DFT results

## GdAg$_2$ [I4/mmm], (110)-oriented surface, 13.0 Å thick film
r2SCAN results
surface energy γ: 0.94 J/m²

## cubic antiperovskite Sr$_3$SnO, F$_{O}$ center, 1/7 substitution
HSE06 results
substitutional energy: 0.57 eV

## ScInAlN$_3$ [P2/m], Pb$_{Al}$ center, 1/4 substitution
r2SCAN results
cell length a: 5.537 angstrom
unit cell dimension b: 3.229 angstrom
c-axis length: 7.799 angstrom
⟨d⟩ from the doped site to its 6 NNs: 2.403 angstrom
ΔV$_{atom}$/V$_{atom}$: 7.095 %

## Pb$_3$CdSSe$_3$ [P1], Cu$_{Cd}$ center, 1/4 substitution
r2SCAN results
substitutional energy: 1.74 eV

## Hf$_4$TiN$_5$ [I4/m], (100)-oriented surface, 7.0 Å thick film
r2SCAN results
DOS within ~0.2 eV of E$_F$: 0.425 states/eV per atom

## Heusler Co$_2$FeSi, Cd$_{Fe}$ center, 1/8 substitution
SOGGA results
DOS within ~0.4 eV of E$_F$: 0.942 states/eV per atom
spin polarisation near the Fermi level: -59.23 %
total spin magnetic moment of the cell: 38.67 Bohr magnetons
largest on-site spin moment: 2.767 Bohr magnetons

## NaCaP [F$\bar{4}$3m]
LDA results
remark: doubtful: it includes the strain energy of another functional's geometry
ΔE$_f$: -0.86 eV atom⁻¹

## Rh$_2$In$_3$ [P$\bar{3}$m1]
TASK results
theoretical band gap E$_g$: 0.00 eV

## FeBiO$_4$ [I4$_1$md], V$_{O}$ (q = 0) center (2-fold site), 36-atom simulation cell
r2SCAN results
remark: doubtful: the cells may be in different spin or electronic states, so their differences needn't come from the stated change
DOS within ~0.4 eV of E$_F$: 0.167 states/eV per atom
spin polarisation near the Fermi level: 6.57 %
total spin magnetic moment of the cell: 21.11 Bohr magnetons
largest on-site spin moment: 3.682 Bohr magnetons

## Hf2Al [P63/mmc]
r2SCAN results
ρ: 10.78 g cm⁻³
average nearest-neighbour interatomic distance: 2.835 angstrom
cell length a: 4.819 angstrom
c-axis length: 5.884 angstrom
mean separation ⟨d⟩ between hafnium and its 11 closest neighbors: 3.060 angstrom
lab value: Hf2Al (I4/mcm): density = 10.283 g/cm³ (X-ray)

## TaV$_5$W$_4$ [P4/mmm], (101)-oriented surface, 9.0 Å thick film
r2SCAN results
surface energy γ: 3.36 J/m²

## LaZrGe [P4/nmm], V$_{Zr}$ (q = 0) center, 24-atom cell, chemical potentials of the pure elements
r2SCAN results
E$_f$: 1.63 eV

## InGaBP$_3$ [Imm2], In$_{i}$ (q = 0) center, 30-atom cell, chemical potentials of the pure elements
r2SCAN+SOC results
remark: doubtful: it includes the strain energy of another functional's geometry
E$_f$: 1.60 eV

## YAlGeO$_5$ [Pbam]
LDA results
remark: doubtful: it includes the strain energy of another functional's geometry
ΔE$_f$: -3.18 eV atom⁻¹

## Nb4CoAs [P4/mcc], (101) surface, 7.8 Å film
vdW-DF-C09 results
remark: doubtful: it includes the strain energy of another functional's geometry
surface energy γ: 2.56 J/m²

## In2MnZr2S6 [C2/m]
HSE06 results
remark: not the ground state
cell volume per atom: 24.4 Å^3/atom